orthorhombic SrNb2O4 in Pbcm, spin-unpolarized
functional: DFT-r2SCAN
density: 5.95 g/cm3
atomisation energy per atom: 6.59 eV atom⁻¹

tetragonal BeZnGe2As4 in I-42m
functional: r2SCAN+rVV10
density: 5.18 g/cm3
formation energy with respect to competing phases: 14 meV/atom
atomisation energy per atom: 3.46 eV atom⁻¹

NiIrSb2 in Pnnm
functional: r2SCAN+rVV10
density: 11.26 g/cm3
formation energy with respect to competing phases: 32 meV/atom
atomisation energy per atom: 4.81 eV atom⁻¹
N(E_F): 0.40 per eV per atom

La2Ru in P42/mnm
functional: DFT-r2SCAN
density: 6.54 g/cm3
atomisation energy per atom: 5.00 eV atom⁻¹
N(E_F): 0.392 per eV per atom

rhombohedral Er3NiPd in R3
functional: DFT-r2SCAN
density: 9.92 g/cm3
formation energy with respect to competing phases: 28 meV/atom
N(E_F): 0.93 per eV per atom

rhombohedral ScZr2PS4 in R-3m
functional: DFT-r2SCAN
density: 3.72 g/cm3
formation energy with respect to competing phases: 237 meV/atom
atomisation energy per atom: 5.42 eV atom⁻¹
N(E_F): 0.53 per eV per atom

monoclinic metallic silver in Cm
functional: r2SCAN+rVV10
density: 10.19 g/cm3
formation energy with respect to competing phases: 56 meV/atom
atomisation energy per atom: 3.11 eV atom⁻¹
N(E_F): 0.24 per eV per atom
experiment: Ag (fcc, Fm-3m): cohesive energy 284.6 kJ/mol; Ag (phase not stated): density 10.5 g/cm³ (293 K, cubic)

monoclinic Mg2Zr3N5 in C2/m
functional: DFT-r2SCAN
density: 5.66 g/cm3
atomisation energy per atom: 6.12 eV atom⁻¹
N(E_F): 0.154 per eV per atom

tetragonal Cs2Ca4SiAs2 in I4/mmm
functional: DFT-r2SCAN
density: 3.20 g/cm3
formation energy with respect to competing phases: 20 meV/atom
atomisation energy per atom: 3.11 eV atom⁻¹

rhombohedral Cu3TaSeS3 in R3m
functional: DFT-r2SCAN
density: 5.37 g/cm3
formation energy with respect to competing phases: -1 meV/atom
atomisation energy per atom: 4.56 eV atom⁻¹

monoclinic TiGe2O6 in C2/c
functional: DFT-r2SCAN
density: 3.65 g/cm3
atomisation energy per atom: 5.52 eV atom⁻¹

hexagonal CaRh2Zn3 in P6/mmm
functional: DFT-PBEsol
density: 7.39 g/cm3
formation energy with respect to competing phases: 33 meV/atom
N(E_F): 0.40 per eV per atom

Mg3ZnN2F2 in Imm2
functional: r2SCAN+rVV10
density: 3.94 g/cm3
formation energy with respect to competing phases: 65 meV/atom
atomisation energy per atom: 4.14 eV atom⁻¹

tetragonal Ta4Co3Au2 in I4/mcm
functional: DFT-r2SCAN
density: 15.62 g/cm3
formation energy with respect to competing phases: 109 meV/atom
atomisation energy per atom: 5.93 eV atom⁻¹
N(E_F): 0.71 per eV per atom

trigonal Li2SrCdAs2 in P-3m1
functional: r2SCAN+rVV10
density: 4.96 g/cm3
formation energy with respect to competing phases: 39 meV/atom
atomisation energy per atom: 2.97 eV atom⁻¹

rhombohedral Ni8Cu3Ga4Sn2Ge2 in R-3m
functional: DFT-r2SCAN
density: 8.50 g/cm3
formation energy with respect to competing phases: 61 meV/atom
atomisation energy per atom: 4.13 eV atom⁻¹
N(E_F): 0.34 per eV per atom

rhombohedral Y4N3F3 in R32, spin-unpolarized
functional: DFT-r2SCAN
density: 4.77 g/cm3
atomisation energy per atom: 6.09 eV atom⁻¹

tetragonal NaAc5Se8 in I-4
functional: r2SCAN+rVV10
density: 7.32 g/cm3
formation energy with respect to competing phases: -29 meV/atom
atomisation energy per atom: 5.30 eV atom⁻¹

monoclinic Li2Co5O10 in C2/m
functional: DFT-r2SCAN
density: 4.81 g/cm3
formation energy with respect to competing phases: 45 meV/atom
atomisation energy per atom: 4.65 eV atom⁻¹

tetragonal PbBi2O4 in P-4
functional: optB86b-vdW
density: 8.96 g/cm3

orthorhombic Ru2Ga5Ge in Pnnm
functional: DFT-PBEsol
density: 7.48 g/cm3
formation energy with respect to competing phases: 54 meV/atom
N(E_F): 0.74 per eV per atom

hexagonal carborundum in P63mc
functional: DFT-r2SCAN
density: 3.18 g/cm3
formation energy with respect to competing phases: 45 meV/atom
atomisation energy per atom: 6.40 eV atom⁻¹
experiment: SiC (alpha, P63mc): density 3.15 g/cm³ (single crystal, whisker, from specific gravity); SiC (zinc blende, F-43m): cohesive energy 1185 kJ/mol

hexagonal Ni2SnSb in P-6m2
functional: r2SCAN+rVV10
density: 8.85 g/cm3
formation energy with respect to competing phases: -10 meV/atom
atomisation energy per atom: 4.30 eV atom⁻¹
N(E_F): 0.48 per eV per atom

monoclinic Ba2Pt2Al in C2/c
functional: DFT-r2SCAN
density: 8.77 g/cm3
atomisation energy per atom: 4.66 eV atom⁻¹
N(E_F): 0.247 per eV per atom

tetragonal ScTiAsP in P4/nmm
functional: r2SCAN+rVV10
density: 4.64 g/cm3
formation energy with respect to competing phases: 115 meV/atom
atomisation energy per atom: 5.29 eV atom⁻¹
N(E_F): 0.45 per eV per atom

orthorhombic Pd2GeIrTe2 in Pnma
functional: DFT-r2SCAN
density: 10.26 g/cm3
formation energy with respect to competing phases: 122 meV/atom
atomisation energy per atom: 4.27 eV atom⁻¹
N(E_F): 0.54 per eV per atom

tetragonal CdBe3Te4 in I-42m
functional: DFT-r2SCAN
density: 5.31 g/cm3
formation energy with respect to competing phases: 40 meV/atom
atomisation energy per atom: 3.14 eV atom⁻¹

tetragonal Sr4NiFeGe2O12 in P4/mmm
functional: DFT-r2SCAN
density: 6.06 g/cm3
formation energy with respect to competing phases: 83 meV/atom
atomisation energy per atom: 5.15 eV atom⁻¹
N(E_F): 0.12 per eV per atom

cubic LiSn4Se8 in F-43m
functional: DFT-r2SCAN
density: 5.42 g/cm3
formation energy with respect to competing phases: 13 meV/atom
atomisation energy per atom: 3.22 eV atom⁻¹
N(E_F): 0.21 per eV per atom

tetragonal silver tetrathiotungstate in I-42m, spin-unpolarized
functional: r2SCAN+rVV10
density: 5.23 g/cm3
atomisation energy per atom: 4.21 eV atom⁻¹

orthorhombic diarsenic tritelluride in Pnma
functional: r2SCAN+D4
density: 5.32 g/cm3
formation energy with respect to competing phases: 45 meV/atom
experiment: As2Te3 (C2/m): density 6 g/cm³ (300 K)

Ca3Al2Ti3O12 in Ia-3d
functional: DFT-PBEsol
density: 3.65 g/cm3
formation energy with respect to competing phases: 27 meV/atom